formula; system; theory; remark; result
polar Pca2₁ phase of ZrO2 with 6.25 cat.% Al and 3.12 cat.% W; fully relaxed, one Zr29Al2WO64 special quasirandom structure (SQS), single-domain, x_1 along the long axis and x_3 along P, with P referenced to fluorite; PBEsol; not checked against measurements; "e33 piezoelectric coefficient -2.27 C m⁻²; e31 piezoelectric coefficient -2.65 C m⁻²; e32 piezoelectric coefficient -2.39 C m⁻²; e15 piezoelectric coefficient -0.40 C m⁻²; e24 piezoelectric coefficient 0.90 C m⁻²"
La-doped wurtzite GaN with La on 8.33% of cation sites; (0001) film, biaxial strain ε = -2%, one Ga44La4N48 quasirandom cell, no domain walls; r2SCAN+rVV10; not checked against measurements; "e33 piezoelectric coefficient 0.66 C m⁻²; e31 piezoelectric coefficient -0.65 C m⁻²; e15 piezoelectric coefficient -0.51 C m⁻²; e31,f -0.86 C m⁻²"
Y,Si-codoped polar orthorhombic (Pca2_1) HfO2 with Y on 6.25% and Si on 3.12% of the cation sites and compensating vacancies on 1.56% of the O sites; fully relaxed, one Hf29Y2SiO63 special quasirandom structure (SQS), single-domain, x_1 along the long axis and x_3 along P, with P referenced to fluorite; r2SCAN; not checked against measurements; "e33 piezoelectric coefficient -0.83 C m⁻²; e31 piezoelectric coefficient -1.18 C m⁻²; e32 piezoelectric coefficient -1.01 C m⁻²; e15 piezoelectric coefficient -0.08 C m⁻²; e24 piezoelectric coefficient 0.63 C m⁻²"
wurtzite AlN co-doped with Mg (8.33% of cation sites) and Hf (8.33% of cation sites); (0001) film, biaxial strain ε = -3%, one Al40Mg4Hf4N48 quasirandom cell, no domain walls; r2SCAN; not checked against measurements; "e33 piezoelectric coefficient 1.24 C m⁻²; e31 piezoelectric coefficient -0.79 C m⁻²; e15 piezoelectric coefficient -0.53 C m⁻²; e31,f -1.18 C m⁻²"
Hf0.5Zr0.5O2:Ga (Pca2₁, 12.5% cation-site substitution, 3.12% of O sites vacant for charge balance); fully relaxed, one Hf14Zr14Ga4O62 special quasirandom structure (SQS), single-domain, x_1 along the long axis and x_3 along P, with P referenced to fluorite; r2SCAN+rVV10; not checked against measurements; "e33 piezoelectric coefficient -1.40 C m⁻²; e31 piezoelectric coefficient -1.51 C m⁻²; e32 piezoelectric coefficient -1.61 C m⁻²; e15 piezoelectric coefficient -0.15 C m⁻²; e24 piezoelectric coefficient 0.61 C m⁻²"
wurtzite-type AlN with La substituting 16.7% of the cations in c-axis-oriented columns; Al40La8N48 supercell, cell relaxed to zero stress, no domain walls; r2SCAN; not checked against measurements; "e33 piezoelectric coefficient 0.86 C m⁻²; e31 piezoelectric coefficient -0.47 C m⁻²; e15 piezoelectric coefficient -0.52 C m⁻²; e31,f -0.69 C m⁻²"
ZrO2:Sc (Pca2₁, 6.25% cation-site substitution, 1.56% of O sites vacant for charge balance); single-domain (111) epitaxial film at +1% in-plane biaxial strain, single Zr30Sc2O63 SQS, 1 ∥ long axis, 3 ∥ polarization defined relative to the fluorite phase; r2SCAN+rVV10; not checked against measurements; "e33 piezoelectric coefficient -1.26 C m⁻²; e31 piezoelectric coefficient -1.69 C m⁻²; e32 piezoelectric coefficient -1.78 C m⁻²; e15 piezoelectric coefficient -0.25 C m⁻²; e24 piezoelectric coefficient 0.74 C m⁻²"
Hf0.5Zr0.5O2:Pb (Pca2₁, 6.25% cation-site substitution, 3.12% of O sites vacant for charge balance); fully relaxed, one Hf15Zr15Pb2O62 special quasirandom structure (SQS), single-domain, x_1 along the long axis and x_3 along P, with P referenced to fluorite; LDA; not checked against measurements; "e33 piezoelectric coefficient -1.51 C m⁻²; e31 piezoelectric coefficient -1.26 C m⁻²; e32 piezoelectric coefficient -1.70 C m⁻²; e15 piezoelectric coefficient -0.14 C m⁻²; e24 piezoelectric coefficient 0.67 C m⁻²"
vacancy-compensated Zn-doped wurtzite Al0.75Sc0.25N (Zn on 6.25% of cation sites, vacancies on 2.08% of N sites); unstressed single-domain crystal, disorder represented by a single Al33Sc12Zn3N47 quasirandom cell; PBEsol; not checked against measurements; "e33 piezoelectric coefficient 2.13 C m⁻²; e31 piezoelectric coefficient -0.64 C m⁻²; e15 piezoelectric coefficient -0.30 C m⁻²; e31,f -1.81 C m⁻²"
ZrO2:Si (polar orthorhombic, Pca2_1) with Si on 3.12% of cation sites and 3.12% of O sites vacant, the vacancies uncompensated; fully relaxed, one Zr31SiO62 special quasirandom structure (SQS), single-domain, x_1 along the long axis and x_3 along P, with P referenced to fluorite; r2SCAN; not checked against measurements; "e33 piezoelectric coefficient -1.77 C m⁻²; e31 piezoelectric coefficient -1.49 C m⁻²; e32 piezoelectric coefficient -1.36 C m⁻²; e15 piezoelectric coefficient -0.22 C m⁻²; e24 piezoelectric coefficient 1.01 C m⁻²"
HfO2:Nd (Pca2₁, 18.8% cation-site substitution, 4.69% of O sites vacant for charge balance); fully relaxed, one Hf26Nd6O61 special quasirandom structure (SQS), single-domain, x_1 along the long axis and x_3 along P, with P referenced to fluorite; LDA; "not checked against measurements; the polar phase is strongly distorted"; "e33 piezoelectric coefficient -0.83 C m⁻²; e31 piezoelectric coefficient -0.57 C m⁻²; e32 piezoelectric coefficient -0.49 C m⁻²; e15 piezoelectric coefficient 0.15 C m⁻²; e24 piezoelectric coefficient 0.50 C m⁻²"
polar orthorhombic (Pca21) HfO2 with uncompensated vacancies on 1.56% of the O sites; (111) film at 0% biaxial strain, Hf32O63 cell, single domain, axis 1 the long one and 3 along the polarization as counted from fluorite; r2SCAN+rVV10; not checked against measurements; "e33 piezoelectric coefficient -1.51 C m⁻²; e31 piezoelectric coefficient -1.47 C m⁻²; e32 piezoelectric coefficient -1.43 C m⁻²; e15 piezoelectric coefficient -0.21 C m⁻²; e24 piezoelectric coefficient 0.64 C m⁻²"